IrRhCo₁₀Ni₂ (space group Pm, #6) | r2SCAN (remark: doubtful: it includes the strain energy of another functional's geometry) | mixing enthalpy with respect to R3m RhCo₅Ni and R3m IrCo₅Ni: -0.976 meV atom⁻¹